Simulation summary

Crystal; Space group; System; Method; Remark; Result
gas-phase reaction SiH2Cl2 → SiH2Cl + Cl; -; -; ωB97M(2)//PBE0-D3(BJ); -; bond dissociation enthalpy at 298 K 463.3 kJ/mol
CH2CHCHCH2* on Mo(110); -; -; r2SCAN+rVV10//rev-vdW-DF2; the same calculation in rev-vdW-DF2 missed its lab check on binding energies; "harmonic free energy of adsorption at 10 Pa (200 °C) -1.98 eV; harmonic free energy of adsorption at 10 Pa (300 °C) -1.68 eV; harmonic free energy of adsorption at 10 Pa (400 °C) -1.39 eV"
I atom transfer from adsorbed WOI3 to the Si-terminated (112) surface of tetragonal WSi2, leaving WOI2*; -; -; rev-vdW-DF2; "this method puts whole depositions too far uphill; the surface itself rearranges"; reaction energy (each species adsorbed separately) -0.63 eV
a-In-Zn-O (cation ratio In:Zn = 1:2); -; "O vacancy (charge +1; the missing O was bonded to 2 In and 2 Zn; nearest metals In at 1.7 Å, Zn at 2.2 Å, Zn at 2.5 Å, In at 2.6 Å and Zn at 2.9 Å)"; hybrid DFT (HSE06); "not checked against measurements; a learned potential made the glass; it may ionize in a larger cell"; energy relative to the mean of the two neighbouring charge states (positive if this form is never stable) 0.66 eV
surface reaction CH3NH_ads → CH2NH_ads + H_ads on single-crystal Ru(10-15); -; -; rev-vdW-DF2; this method missed its lab check; activation barrier from the adsorbed reactant 0.52 eV
elementary step P2_ads → 2 P_ads at the Al-terminated Al3Ta(110) surface; -; -; harmonic transition-state theory on r2SCAN+rVV10//rev-vdW-DF2; "the same calculation in rev-vdW-DF2 missed its lab check on barriers; the barrier may be too low, as DFT didn't follow the whole path"; "log10 of the forward rate constant in s⁻¹ (200 °C) -1.1; log10 of the forward rate constant in s⁻¹ (300 °C) 1.4; log10 of the forward rate constant in s⁻¹ (400 °C) 3.2; log10 of the backward rate constant in s⁻¹ (300 °C, per site at unit coverages) 4.7"
AlB2-type MgB2; -; -; PBEsol + Boltzmann transport; "the same calculation in r2SCAN missed its lab check; the phonons aren't converged"; "phonon-limited resistivity at 295 K (along a) 5.75 μΩ cm; phonon-limited resistivity at 295 K (along c) 5.35 μΩ cm; phonon-limited resistivity at 295 K (averaged over directions) 5.61 μΩ cm"
the aqueous cleavage of the Ge-O bond of GeF3-OSiH3 (a cluster model of SiGe's oxide) by acid hydrolysis with H3O⁺; -; 3 further explicit waters, etchant at 1 mol/L; ωB97M-V/C-PCM//B3LYP-D4; this method missed its lab check; "Gibbs energy of the reactant complex relative to the separated reactants (25 °C) 57.7 kJ/mol; Gibbs energy of the product complex relative to the separated reactants (25 °C) 5.7 kJ/mol"
amorphous In-Ga-Zn oxide (In:Ga:Zn = 1:4:1); -; "O atom (bonded to 3 Ga and 1 Zn; 3.27 Å from the defect) at interstitial H (charge -1; as H on metal; nearest metals Ga at 1.6 Å, Zn at 2.5 Å, Ga at 2.7 Å, In at 2.9 Å and In at 3.3 Å)"; DFT (r2SCAN); "not checked against measurements; a learned potential made the glass; usually not the lowest form at this charge; without the cell's charged background, about 0.2 eV higher per unit of positive charge; with the core hole its sign may differ"; "initial-state O 1s binding-energy shift (relative to its element's mean in the defect-free film) 0.00 eV; initial-state O 1s binding-energy shift (relative to the same atom without the defect) -0.25 eV"
gas-phase ion-pair formation e⁻ + IrCp(thf) → IrCp⁻ + THF⁺ + e⁻; -; thf: tetrahydrofuran; ωB97M-V//ωB97X-D3(BJ); "not checked against measurements; a ground state's spin is unsure"; thermochemical threshold energy at 0 K 9.36 eV
organosilicate glass (SiCOH) with 25% of the bridging O atoms replaced by CH2 (Si32C16O48H32 supercell); -; one N2 molecule, at the diffusion bottleneck of one supercell, ring containing 7 Si, 1 C and 6 O, centred 1.53 Å from the nearest atom of the undistorted network, closest approach N···H 2.38 Å; r2SCAN+rVV10; "not checked against measurements; the glass is a bond-switching model; the top is approximate, as no saddle converged"; "barrier to permeation (highest point of the easiest path through the glass, relative to the free gas) 0.91 eV; barrier to diffusion (highest point of the easiest path through the glass, relative to the lowest site) 1.20 eV; zero-point correction to the barrier to permeation 0.05 eV"
Zn(C2H5)F adsorbed on Rh(111); -; -; rev-vdW-DF2; some starts fell apart, so it may be short-lived; "shortest bond from adsorbate Zn to surface Rh 2.67 Å; shortest bond from adsorbate F to surface Rh 2.13 Å; Zn-C bond length within the adsorbate 1.98 Å; longest C-H bond length within the adsorbate 1.11 Å; C-C bond length within the adsorbate 1.52 Å; Zn-F bond length within the adsorbate 1.96 Å"
tetragonal Ti2Ga3; #83; r²SCAN geometry; PBEsol + Boltzmann transport with a constant relaxation time; "the same calculation in r2SCAN missed its lab check on Hall coefficients for a constant mean free path; the mean Hall coefficient's sign depends on the scattering that is assumed"; "ordinary weak-field Hall coefficient at 295 K (negative if electron-like) (field along a) -0.677 ×10⁻¹⁰ m³/C; ordinary weak-field Hall coefficient at 295 K (negative if electron-like) (field along c) -2.60 ×10⁻¹⁰ m³/C; ordinary weak-field Hall coefficient at 295 K (negative if electron-like) (averaged over directions) -1.32 ×10⁻¹⁰ m³/C"
In2O3 in the amorphous phase; -; "O atom (bonded to 4 In; 3.57 Å from the defect) at an O vacancy holding two H (charge +2; as one H on metal and a hydroxyl; the missing O was bonded to 4 In; nearest metals In at 2.0 Å, In at 2.3 Å, In at 2.4 Å, In at 3.0 Å and In at 3.7 Å)"; HSE06 on r2SCAN geometries; "such values missed their lab check; a learned potential made the glass"; quadrupole coupling C_Q of ¹⁷O 2.81 MHz
Al2O3; R-3c; corundum-type structure, in uniaxial strain normal to (11-20), lateral lattice held; RPBE; past the first instability in r2SCAN; "true tensile stress (at 15% tensile strain) 33.6 GPa; true tensile stress (at 18% tensile strain) 32.5 GPa"
an isolated pair of neutral Rb and Pd atoms; -; lowest electronic state found, classical scattering by the repulsive part of the potential, by centre-of-mass energy; scalar-relativistic Hartree-Fock; not checked against measurements; "momentum-transfer cross section (at 100 eV) 4.69 Å²; momentum-transfer cross section (at 300 eV) 3.04 Å²; momentum-transfer cross section (at 1000 eV) 1.73 Å²; momentum-transfer cross section (at 3000 eV) 0.899 Å²"
the aqueous cleavage of the Hf-O bond of Hf(OH)3-OZr(OH)3 (a cluster model of doped or mixed HfO2) by water; -; 3 further explicit waters, in pure water, hydrolysis; PBE0-D3(BJ)/SMD//B3LYP-D4; "this method missed its lab check; includes the metal's uptake of water; the metal may hold too few waters; forms with a further bridge, which can be much lower, were left out"; "Gibbs energy of the reactant complex relative to the separated reactants (25 °C) -57.0 kJ/mol; Gibbs energy of the transition state relative to the separated reactants (Hf-O breaks, 25 °C) -7.8 kJ/mol; Gibbs energy of the product complex relative to the separated reactants (25 °C) -17.6 kJ/mol"
initially bare a-InGaZnO4 after replacement of 1.7 O/nm² with Cl (2 Cl per O replaced); -; removal of one surface atom as ZnCl2(g), in-plane supercell area: 1.16 nm2; HSE06//r2SCAN+rVV10; "not checked against measurements; an upper bound; one patch of a glass that a learned potential made"; removal energy (at the easiest site found, with any ligands taken from the surface) 2.65 eV
orthorhombic TiSi2; #70; S replacing Si at a stacking fault with (001) fault plane, fault vector 1/4[110], cell axes ordered b < a < c; PBEsol on r2SCAN geometries; not checked against measurements; segregation energy (on the site nearest the fault plane, negative if bound) -0.149 eV
clean monoclinic HfO2(-111); -; reaction SiMe2(NMe2)2 → SiMe2(NMe2)* + NMe2* (dissociative adsorption), 1.31 nm² simulation cell; r2SCAN+rVV10; -; "length of the new Si-O bond in the product 1.65 Å; length of the new N-Hf bond in the product 2.12 Å"
the aqueous cleavage of the Si-H bond of Si(OSiH3)3-H (a cluster model of silicon's native oxide) by OH⁻ with N(CH3)4⁺; -; 3 further explicit waters, etchant at 1 mol/L, its parts already together, associative path; PBE0-D3(BJ)/SMD//B3LYP-D4; this method missed its lab check; "Gibbs energy barrier at 25 °C (largest rise from the reactants or any minimum reached first) 49.9 kJ/mol; log10 of the Eyring rate per bond in s⁻¹ (25 °C, 1 mol/L of preassociated etchant) 4.1"
the aqueous equilibrium [MoO2(O2)(H2O)2] + H2O2 ⇌ [MoO(O2)2(H2O)2] + H2O; -; ligand, in any protonation state: peroxide; PBE0-D3(BJ)/SMD//B3LYP-D4 with 12 explicit outer waters; not checked against measurements, and ωB97M-V/SMD's mean absolute error on binding constants is 1.8 log units; log10 of the equilibrium constant at 25 °C 4.3
Cu self-diffusion in bulk fcc Cu; -; -; DFT (r2SCAN); this method missed its lab check; activation energy including any defect formation 1.96 eV
bare Mo(110) versus amorphous SiO2 with 4.1 Si-CH3 per nm²; -; initial uptake of MoCl5 with no inhibitor, precursor at 10 Pa; transition-state theory on r2SCAN+rVV10 (no better than guessing on published processes); "this method missed its lab check on sticking probabilities; first steps on ideal surfaces, not a film's selectivity; one patch of a glass that a learned potential made; the limits are for a further step that takes 1 s or no time; the slab may have a lower form; this approach missed its lab check on selectivity; uptake on Mo(110) may be too high"; "lower limit of log10 of the uptake rate on Mo(110) over that on methylated SiO2 (250 °C) 18.3; lower limit of log10 of the uptake rate on Mo(110) over that on methylated SiO2 (400 °C) 15.4; lower limit of log10 of the uptake rate on Mo(110) over that on methylated SiO2 (550 °C) 13.5; upper limit of log10 of the uptake rate on Mo(110) over that on methylated SiO2 (250 °C) 21.9; upper limit of log10 of the uptake rate on Mo(110) over that on methylated SiO2 (400 °C) 18.2; upper limit of log10 of the uptake rate on Mo(110) over that on methylated SiO2 (550 °C) 15.8"